Within DFT (r2SCAN), LaIrGe (I41md) is found to have a La c-axis RMS displacement at 298 K of 0.093 Å, a 298 K rms displacement ⟨u_⊥c²⟩^(1/2) of lanthanum atoms of 0.101 Å, an Ir c-axis RMS displacement at 298 K of 0.088 Å, a 298 K rms displacement ⟨u_⊥c²⟩^(1/2) of iridium atoms of 0.097 Å, a Ge c-axis RMS displacement at 298 K of 0.088 Å and a 298 K rms displacement ⟨u_⊥c²⟩^(1/2) of germanium atoms of 0.092 Å.
orthorhombic Pd3Te2(010)/cubic ruthenium disulfide (100) was studied in r2SCAN+rVV10 (remark: this method failed a lab check: work of separation), where its work of separation per unit area equals 1.51 J/m².
Within r2SCAN+rVV10, orthorhombic La4P2Sn (Cmcm, no. 63) is found to have a ΔH_f of -1.35 eV per atom.
orthorhombic BaLa2N4Ti (Cmcm, no. 63) was studied in HSE06 + spin-orbit coupling, where its undoped conductivity σ divided by scattering time τ at 900 K equals 8.5e-05 ×10¹⁸ per Ω m s.
Within HSE06 + spin-orbit coupling, In0.25Al0.5Ga0.25N/In0.0625Ga0.9375N on GaN(0001) (remark: the electron barrier from the first layer into the second missed its lab check) is found to have a conduction band offset (In0.0625Ga0.9375N relative to In0.25Al0.5Ga0.25N) of 0.017 eV and a computed bandgap of In0.25Al0.5Ga0.25N of 3.125 eV.
Within r2SCAN + spin-orbit coupling, monoclinic Br2Cl4RuTl2 (C2/m, no. 12) is found to have a Ru orbital moment for magnetization along the b axis of 0.138 Bohr magnetons, a Br orbital moment for magnetization along the b axis of 0.016 Bohr magnetons and a ruthenium orbital moment m_orb for the [−0.15 0 1] spin direction of 0.112 Bohr magnetons.
Within r2SCAN + spin-orbit coupling, tetragonal Pd7V (I4/mmm, no. 139) is found to have a magnetocrystalline anisotropy constant of 0.14 MJ/m³ and an E_MCA of 0.11 meV per magnetic atom.
The 189Os Mössbauer resonance in trigonal NiO9Os2Sr3 (P-3m1, no. 164) was studied in DFT (r2SCAN), where its δ(Os) relative to the ¹⁸⁹Ir source equals 0.02 mm/s, its Os Mössbauer quadrupole coupling constant e²qQ equals -0.74 mm/s, its principal component of the electric field gradient at the osmium site equals -1.04 ×10²¹ V/m² and its osmium electric field gradient (EFG) asymmetry parameter equals 0.00.
monoclinic AgAlLa4 (P2_1/m, no. 11) was studied in DFT (r2SCAN) (remark: metallic, and in good metals electrons carry most of the heat), where its bulk-to-shear modulus ratio equals 3.46, its P-wave velocity V_P equals 2.95 km s⁻¹, its v_t equals 1.35 km s⁻¹, its average sound velocity equals 1.52 km s⁻¹, its Debye temperature θ_D equals 144 K and its κ_min equals 0.32 W/m·K.
Within DFT (r2SCAN), monoclinic AuLa3O6 (P2/m, no. 10) (at 300 K) is found to have a cutoff frequency for 50% of the phonon heat transport of 71 cm^-1 and a cutoff frequency for 90% of the phonon heat transport of 385 cm^-1.
Within DFT (r2SCAN), the 193Ir Mössbauer resonance in tetragonal HfIr2Pt (P4/mmm, no. 123) is found to have a quadrupolar splitting for Ir of 0.80 mm/s, a principal component of the electric field gradient at the iridium site of 5.11 ×10²¹ V/m² and an iridium electric field gradient (EFG) asymmetry parameter of 0.34.
Within DFT (r2SCAN), a lutetium contact on InGaAs2(110) is found to have a γ_int of -3.70 J/m².
Within r2SCAN + spin-orbit coupling, monoclinic Ba2H6MnO6 (P2_1/c, no. 14) is found to have a Mn orbital moment for magnetization along the b axis of 0.002 Bohr magnetons and a manganese orbital moment m_orb for the [−0.23 0 1] spin direction of 0.002 Bohr magnetons.
tetragonal Co2FeO4 (iron cobaltite) (P4_122, no. 91) was studied in r2SCAN+U, where its Bader partial charge averaged over Co sites equals 1.44 e, its Bader partial charge averaged over Fe sites equals 1.91 e and its Bader partial charge averaged over O sites equals -1.20 e.
A v_S center in rhombohedral AsCdInS (R3m, no. 160) was studied in DD-RSH-CAM, where its charge-state transition level (+2/0) referenced to the VBM equals 0.49 eV and its charge-state transition level (+2/0) under the CBM equals 0.60 eV.
rhombohedral CrIr3Y2 (R-3m, no. 166) was studied in DFT (r2SCAN) (remark: With all its spins parallel, the crystal lies 25 meV per spin above this order in r2SCAN, which is far less than in the model. So its spins don't follow the model, and none of these values can be relied on), where its Néel point equals 205 K, its mean-field critical temperature equals 321 K and its energy width of the spin-wave spectrum equals 91 meV.